Simulation summary

r2SCAN meta-GGA predicts that AlCuLa in P-62m has a calculated band gap Eg of 0.00 eV.
r2SCAN meta-GGA predicts that Ga2Pd2SrBa in P-3m1 has a DOS near EF (about ±0.2 eV) of 0.641 states/eV per atom, an orientationally averaged unscreened plasma frequency of 4.430 eV, a bare in-plane plasma frequency ωp,ab of 5.078 eV, an orientation-averaged ρλ product of 15.67 10⁻¹⁶ Ω m², a ρ0λ within the basal plane of 12.57 10⁻¹⁶ Ω m² and an out-of-plane (c-axis) ρλ product of 30.89 10⁻¹⁶ Ω m².
PET-MAD-S 1.6 (machine-learned potential) gives C49 HfGe2 (under biaxial strain of -0.75% in the (001) plane) (remark: without LO-TO splitting) a maximum zone-center phonon frequency (no LO-TO splitting) of 244 1/cm.
HSE06 hybrid DFT gives AuRbSe in Cmcm (using the CsAuSe cell parameters) a calculated band gap Eg of 2.57 eV.
mTASK gives Fe2TlNaS4 in C2 a largest local spin magnetic moment μ_spin of 3.319 μB.
DFT (PBEsol) predicts that Zn3PbTeSe2S in Pm has a volume of 25.3 Å³ per atom.
N12 gives CaLiBN2 in I-4m2 (remark: doubtful) a directionally averaged hole effective mass (harmonic mean) of 3.562 m_0.
PET-OMAD-S (machine-learned potential) predicts that AuNb4 in Fmmm (remark: without LO-TO splitting) has a maximum zone-center phonon frequency (no LO-TO splitting) of 201 1/cm.
DFT-LDA gives Mn4STe3 in R3m (using the Zn4STe3 cell parameters) a net magnetization of 2.28 Bohr magnetons per atom.
DFT (PBEsol) predicts that Sc2TaNbSe8 in C2 has a bulk modulus B of 72 GPa.
r2SCAN meta-GGA gives CuNi4Ti in F-43m (using the ScNi4Cu cell parameters) (remark: doubtful) a DOS near EF (about ±0.2 eV) of 0.622 states/eV per atom.
DFT (PBEsol) gives VTaZrSi6 in P2 (remark: without LO-TO splitting) a maximum zone-center phonon frequency (no LO-TO splitting) of 417 1/cm.
DFT (PBEsol) gives CoNb3 in Fm-3m a bulk modulus B of 201 GPa.
DFT (PBEsol) predicts that Ga7NSb6 in R3m has a formation energy of 0.03 eV/atom.
DFT-LDA gives TiAg2BeS4 in I-42m a formation energy of -0.78 eV/atom.
PET-OMat-S (machine-learned potential) predicts that AlB3N3As in Cm has a formation energy of -0.52 eV/atom.
DFT (PBEsol) predicts that BeZnPb2As4 in I-4 has a volume of 24.6 Å³ per atom.
PET-MAD-S 1.6 (machine-learned potential) predicts that Ge3Sn3Se2Te4 in C2/m (remark: without LO-TO splitting) has a maximum zone-center phonon frequency (no LO-TO splitting) of 166 1/cm.
DFT-LDA predicts that Zn3CdCa2Te6 in P3m1 has a formation energy of -0.69 eV/atom.
DFT-LDA gives OsCsF6 in R-3 (under uniaxial strain of -1.5% in the [1-100] direction) a largest local spin magnetic moment μ_spin of 1.908 μB, a strain energy of 0.650 meV/atom and a uniaxial normal stress (compression negative) of -0.940 GPa.
MACE-MPA-0 (machine-learned potential) gives SnHfCa2O6 in C2/m (remark: without LO-TO splitting) a maximum zone-center phonon frequency (no LO-TO splitting) of 743 1/cm.
HSE06+BSE predicts that alpha-V2O5 in Pmmn (under biaxial strain of -1.5% in the (100) plane) has an exciton binding energy (lowest direct state) of 1.126 eV and an optical gap (lowest bright exciton) of 2.953 eV.
HSEsol gives GaTi2Ge3 in Amm2 (under biaxial strain of +2.4% in the (001) plane) (remark: doubtful: the k-mesh, or the interpolation on it, may be too coarse) a DOS near EF (about ±0.2 eV) of 0.247 states/eV per atom.
r2SCAN meta-GGA gives Cr10WRe in C2/m (remark: doubtful) a volume of 13.0 Å³ per atom.